DFT results

Q: What does DFT-r2SCAN give for As2BHf6 [P-62m, No. 189]?
A: The imaginary part of the dielectric constant due to interband transitions at 3 eV is 11 and the imaginary part of the dielectric constant due to interband transitions at 5 eV is 12.

Q: What does DFT-r2SCAN give for Ni3Al7 [Im-3m]?
A: The imaginary part of the dielectric constant due to interband transitions at 0.5 eV is 83, the imaginary part of the dielectric constant due to interband transitions at 0.75 eV is 45, the imaginary part of the dielectric constant due to interband transitions at 1 eV is 34, the imaginary part of the dielectric constant due to interband transitions at 1.25 eV is 21, the imaginary part of the dielectric constant due to interband transitions at 1.5 eV is 18 and the imaginary part of the dielectric constant due to interband transitions at 2 eV is 35.

Q: What does DFT-r2SCAN give for Chevrel phase HoMo6S8?
A: The imaginary part of the dielectric constant due to interband transitions at 0.5 eV is 7.7, the imaginary part of the dielectric constant due to interband transitions at 0.75 eV is 3.1, the imaginary part of the dielectric constant due to interband transitions at 1 eV is 2.1, the imaginary part of the dielectric constant due to interband transitions at 1.25 eV is 1.7, the imaginary part of the dielectric constant due to interband transitions at 1.5 eV is 4.5 and the imaginary part of the dielectric constant due to interband transitions at 2 eV is 15.

Task: estimate the DFT-r2SCAN result for Cu2Ge4TiZr [P4mm, No. 99].
Answer: imaginary part of the dielectric constant due to interband transitions at 0.5 eV 41, imaginary part of the dielectric constant due to interband transitions at 0.75 eV 28, imaginary part of the dielectric constant due to interband transitions at 1 eV 28, imaginary part of the dielectric constant due to interband transitions at 1.25 eV 37, imaginary part of the dielectric constant due to interband transitions at 1.5 eV 32 and imaginary part of the dielectric constant due to interband transitions at 2 eV 25

Q: What does DFT-r2SCAN give for ScCu4Zn4 [I4/mmm]?
A: The imaginary part of the dielectric constant due to interband transitions at 3 eV is 11 and the imaginary part of the dielectric constant due to interband transitions at 5 eV is 7.1.

Q: What does DFT-r2SCAN give for IrNiTi2 [Fmmm, No. 69]?
A: The imaginary part of the dielectric constant due to interband transitions at 0.5 eV is 52, the imaginary part of the dielectric constant due to interband transitions at 0.75 eV is 33, the imaginary part of the dielectric constant due to interband transitions at 1 eV is 33, the imaginary part of the dielectric constant due to interband transitions at 1.25 eV is 28, the imaginary part of the dielectric constant due to interband transitions at 1.5 eV is 23 and the imaginary part of the dielectric constant due to interband transitions at 2 eV is 16.

Task: estimate the DFT-r2SCAN result for MgTiPd14 [P4/mmm].
Answer: imaginary part of the dielectric constant due to interband transitions at 3 eV 12 and imaginary part of the dielectric constant due to interband transitions at 5 eV 5.6

Q: What does DFT-r2SCAN give for La2RuZn [Amm2]?
A: The imaginary part of the dielectric constant due to interband transitions at 3 eV is 14 and the imaginary part of the dielectric constant due to interband transitions at 5 eV is 5.2.

Q: What does DFT-r2SCAN give for AuRh2Ti2 [P4/mbm, No. 127]?
A: The imaginary part of the dielectric constant due to interband transitions at 0.5 eV is 62, the imaginary part of the dielectric constant due to interband transitions at 0.75 eV is 55, the imaginary part of the dielectric constant due to interband transitions at 1 eV is 39, the imaginary part of the dielectric constant due to interband transitions at 1.25 eV is 30, the imaginary part of the dielectric constant due to interband transitions at 1.5 eV is 26 and the imaginary part of the dielectric constant due to interband transitions at 2 eV is 25.

Task: estimate the DFT-r2SCAN result for BiGe3La2Rh4 [P-4m2, No. 115].
Answer: imaginary part of the dielectric constant due to interband transitions at 3 eV 11 and imaginary part of the dielectric constant due to interband transitions at 5 eV 9.6

Task: estimate the DFT-r2SCAN result for G-phase Ni16Si7Zr6.
Answer: imaginary part of the dielectric constant due to interband transitions at 0.5 eV 106, imaginary part of the dielectric constant due to interband transitions at 0.75 eV 56, imaginary part of the dielectric constant due to interband transitions at 1 eV 35, imaginary part of the dielectric constant due to interband transitions at 1.25 eV 20, imaginary part of the dielectric constant due to interband transitions at 1.5 eV 19 and imaginary part of the dielectric constant due to interband transitions at 2 eV 26

Task: estimate the DFT-r2SCAN result for lutetium [P63/mmc, No. 194].
Answer: imaginary part of the dielectric constant due to interband transitions at 0.5 eV 23, imaginary part of the dielectric constant due to interband transitions at 0.75 eV 21, imaginary part of the dielectric constant due to interband transitions at 1 eV 17, imaginary part of the dielectric constant due to interband transitions at 1.25 eV 20, imaginary part of the dielectric constant due to interband transitions at 1.5 eV 19 and imaginary part of the dielectric constant due to interband transitions at 2 eV 17

Q: What does DFT-r2SCAN give for CaMnNiP2 [I-4m2, No. 119]?
A: The imaginary part of the dielectric constant due to interband transitions at 3 eV is 10 and the imaginary part of the dielectric constant due to interband transitions at 5 eV is 8.0.

Q: What does DFT-r2SCAN give for LaO3Pd [Pnma, No. 62]?
A: The imaginary part of the dielectric constant due to interband transitions at 0.5 eV is 8.4, the imaginary part of the dielectric constant due to interband transitions at 0.75 eV is 5.0, the imaginary part of the dielectric constant due to interband transitions at 1 eV is 3.6, the imaginary part of the dielectric constant due to interband transitions at 1.25 eV is 4.1, the imaginary part of the dielectric constant due to interband transitions at 1.5 eV is 8.4 and the imaginary part of the dielectric constant due to interband transitions at 2 eV is 8.8.

Task: estimate the DFT-r2SCAN result for BiNb2Pd9 [P4/mmm, No. 123].
Answer: imaginary part of the dielectric constant due to interband transitions at 3 eV 24 and imaginary part of the dielectric constant due to interband transitions at 5 eV 7.4

Task: estimate the DFT-r2SCAN result for LaMg4Si2 [P42/mnm, No. 136].
Answer: imaginary part of the dielectric constant due to interband transitions at 3 eV 15 and imaginary part of the dielectric constant due to interband transitions at 5 eV 6.0

Task: estimate the DFT-r2SCAN result for AuBa4Pd [P4/mmm, No. 123].
Answer: imaginary part of the dielectric constant due to interband transitions at 3 eV 6.1 and imaginary part of the dielectric constant due to interband transitions at 5 eV 5.1

Task: estimate the DFT-r2SCAN result for Sc3Ga2 [I4/mcm].
Answer: imaginary part of the dielectric constant due to interband transitions at 3 eV 11 and imaginary part of the dielectric constant due to interband transitions at 5 eV 8.7

Task: estimate the DFT-r2SCAN result for Ba2Pt5Si [I4mm, No. 107].
Answer: imaginary part of the dielectric constant due to interband transitions at 0.5 eV 21, imaginary part of the dielectric constant due to interband transitions at 0.75 eV 20, imaginary part of the dielectric constant due to interband transitions at 1 eV 18, imaginary part of the dielectric constant due to interband transitions at 1.25 eV 11, imaginary part of the dielectric constant due to interband transitions at 1.5 eV 16 and imaginary part of the dielectric constant due to interband transitions at 2 eV 18

Task: estimate the DFT-r2SCAN result for Sr2MgIn3 [Fmmm].
Answer: imaginary part of the dielectric constant due to interband transitions at 0.5 eV 100, imaginary part of the dielectric constant due to interband transitions at 0.75 eV 30, imaginary part of the dielectric constant due to interband transitions at 1 eV 17, imaginary part of the dielectric constant due to interband transitions at 1.25 eV 25, imaginary part of the dielectric constant due to interband transitions at 1.5 eV 26 and imaginary part of the dielectric constant due to interband transitions at 2 eV 17

Q: What does DFT-r2SCAN give for ScPtB4 [Pbam]?
A: The imaginary part of the dielectric constant due to interband transitions at 3 eV is 14 and the imaginary part of the dielectric constant due to interband transitions at 5 eV is 7.9.

Q: What does DFT-r2SCAN give for BaCaMgAu2 [I-4m2]?
A: The imaginary part of the dielectric constant due to interband transitions at 0.5 eV is 76, the imaginary part of the dielectric constant due to interband transitions at 0.75 eV is 56, the imaginary part of the dielectric constant due to interband transitions at 1 eV is 26, the imaginary part of the dielectric constant due to interband transitions at 1.25 eV is 19, the imaginary part of the dielectric constant due to interband transitions at 1.5 eV is 17 and the imaginary part of the dielectric constant due to interband transitions at 2 eV is 13.

Q: What does DFT-r2SCAN give for BaSr2In6 [P6/mmm]?
A: The imaginary part of the dielectric constant due to interband transitions at 0.5 eV is 18, the imaginary part of the dielectric constant due to interband transitions at 0.75 eV is 20, the imaginary part of the dielectric constant due to interband transitions at 1 eV is 11, the imaginary part of the dielectric constant due to interband transitions at 1.25 eV is 10, the imaginary part of the dielectric constant due to interband transitions at 1.5 eV is 24 and the imaginary part of the dielectric constant due to interband transitions at 2 eV is 13.

Task: estimate the DFT-r2SCAN result for Nb4Ta5W [P4/mmm, No. 123].
Answer: imaginary part of the dielectric constant due to interband transitions at 0.5 eV 38, imaginary part of the dielectric constant due to interband transitions at 0.75 eV 14, imaginary part of the dielectric constant due to interband transitions at 1 eV 9.2, imaginary part of the dielectric constant due to interband transitions at 1.25 eV 9.0, imaginary part of the dielectric constant due to interband transitions at 1.5 eV 10 and imaginary part of the dielectric constant due to interband transitions at 2 eV 12